DFT results

- gas-phase dissociative electron attachment e⁻ + V(OiPr)3 → V(OiPr)2 + OiPr⁻: r²SCAN-D4//ωB97X-D3(BJ) (remark: not checked against measurements) thermochemical threshold at 0 K 1.89 eV
- the gas-phase dissociative electron attachment e⁻ + RuH2(CO)4 → RuH2(CO)3⁻ + CO: ωB97M-V//ωB97X-D3(BJ) (remark: not checked against measurements) thermochemical threshold at 0 K -0.03 eV
- gas-phase dissociative ionization e⁻ + BCl2(dmp) → BCl2⁺ + dmp + 2 e⁻, dmp: 3-dimethylaminopropyl: r²SCAN-D4//ωB97X-D3(BJ) (remark: not checked against measurements) thermochemical threshold at 0 K 12.41 eV
- the gas-phase dissociative ionization e⁻ + CF2Cl2 → CF2Cl⁺ + Cl + 2 e⁻: PBE0-D3(BJ)//ωB97X-D3(BJ) thermochemical threshold at 0 K 11.91 eV
- gas-phase dissociative ionization e⁻ + InH3(PMe3) → InH2(PMe3)⁺ + H + 2 e⁻: CCSD(T)//ωB97X-D3(BJ) (remark: not checked against measurements) thermochemical threshold at 0 K 8.41 eV
- MoF5⁻ + OH channel of dissociative attachment to MoF5(OH) in the gas phase: B2GP-PLYP-D3(BJ)//ωB97X-D3(BJ) (remark: not checked against measurements) thermochemical threshold at 0 K -0.31 eV
- the gas-phase dissociative electron attachment e⁻ + Ta(NtBu)Br2 → Ta(NtBu)Br⁻ + Br: B2GP-PLYP-D3(BJ)//ωB97X-D3(BJ) (remark: not checked against measurements; includes a large, rough spin-orbit shift) thermochemical threshold at 0 K 3.01 eV
- electron-induced heterolysis Al(CF3)2 → Al(CF3)⁺ + CF3⁻ in the gas phase: B2GP-PLYP-D3(BJ)//ωB97X-D3(BJ) (remark: not checked against measurements) thermochemical threshold at 0 K 8.55 eV
- the gas-phase dissociative ionization e⁻ + GeH2(CO) → GeH2 + CO⁺ + 2 e⁻: r²SCAN-D4//ωB97X-D3(BJ) (remark: not checked against measurements) thermochemical threshold at 0 K 14.89 eV
- the gas-phase dissociative electron attachment e⁻ + SnH2(AsH3) → SnH(AsH3)⁻ + H: r²SCAN-D4//ωB97X-D3(BJ) (remark: not checked against measurements) thermochemical threshold at 0 K 1.64 eV
- gas-phase ion-pair formation e⁻ + GeH2(tBu) → GeH2⁻ + tBu⁺ + e⁻: B2GP-PLYP-D3(BJ)//ωB97X-D3(BJ) (remark: not checked against measurements) thermochemical threshold at 0 K 7.55 eV
- AlBr + O⁺ + 2e⁻ channel in the electron ionization of gas-phase AlOBr: PBE0-D3(BJ)//ωB97X-D3(BJ) (remark: not checked against measurements) thermochemical threshold at 0 K 18.01 eV
- CHCl2 + H⁺ + 2e⁻ channel in the electron ionization of gas-phase CH2Cl2: ωB97M-V//ωB97X-D3(BJ) thermochemical threshold at 0 K 17.50 eV
- dissociative attachment process e + MoOF4 → F⁻ + MoOF3 in the gas phase: CCSD(T)//ωB97X-D3(BJ) (remark: not checked against measurements; some of this molecule's thresholds have a large triples correction) thermochemical threshold at 0 K 1.06 eV
- the gas-phase dissociative electron attachment e⁻ + thd → (CH3)3CC(O)CHCO + tBu⁻, parent molecule: the neutral radical of the 2,2,6,6-tetramethyl-3,5-heptanedionato ligand: B2GP-PLYP-D3(BJ)//ωB97X-D3(BJ) (remark: not checked against measurements) thermochemical threshold at 0 K 0.88 eV
- gas-phase dissociative electron attachment e⁻ + In(dmae) → In + dmae⁻, dmae: 2-dimethylaminoethoxo: r²SCAN-D4//ωB97X-D3(BJ) (remark: not checked against measurements) thermochemical threshold at 0 K 2.04 eV
- gas-phase dissociative ionization e⁻ + Rh(EtCp)(CO) → Rh(EtCp) + CO⁺ + 2 e⁻: B2GP-PLYP-D3(BJ)//ωB97X-D3(BJ) (remark: not checked against measurements; a ground state's spin is unsure) thermochemical threshold at 0 K 16.45 eV
- gas-phase dissociative ionization e⁻ + NiH(acac) → Ni(acac) + H⁺ + 2 e⁻, acac: acetylacetonato: B2GP-PLYP-D3(BJ)//ωB97X-D3(BJ) (remark: not checked against measurements) thermochemical threshold at 0 K 15.37 eV
- gas-phase dissociative ionization e⁻ + Mo(CO)2(PMe3) → Mo(CO)(PMe3) + CO⁺ + 2 e⁻: B2GP-PLYP-D3(BJ)//ωB97X-D3(BJ) (remark: not checked against measurements; spin-contaminated) thermochemical threshold at 0 K 16.96 eV
- the gas-phase dissociative electron attachment e⁻ + CHFBrI → CHFBr + I⁻: B2GP-PLYP-D3(BJ)//ωB97X-D3(BJ) (remark: not checked against measurements) thermochemical threshold at 0 K -0.87 eV
- the gas-phase dissociative ionization e⁻ + ZnCl(iPr-amd) → ZnCl⁺ + iPr-amd + 2 e⁻, iPr-amd: N,N'-diisopropylacetamidinato: B2GP-PLYP-D3(BJ)//ωB97X-D3(BJ) (remark: not checked against measurements) thermochemical threshold at 0 K 12.87 eV
- formation of the CH2FCH2⁺/F⁻ ion pair (cation rearranged) in electron collisions with free CH2FCH2F molecules, parent molecule: 1,2-difluoroethane: ωB97M-V//ωB97X-D3(BJ) (remark: not checked against measurements) thermochemical threshold at 0 K 9.05 eV
- gas-phase electron-impact dissociative ionization NH + e⁻ → H⁺ + N + 2e⁻: CCSD(T)//ωB97X-D3(BJ) (remark: not checked against measurements) thermochemical threshold at 0 K 16.93 eV
- gas-phase DEA reaction MnBr2 + e⁻ → MnBr⁻ + Br: B2GP-PLYP-D3(BJ)//ωB97X-D3(BJ) (remark: not checked against measurements) thermochemical threshold at 0 K 2.46 eV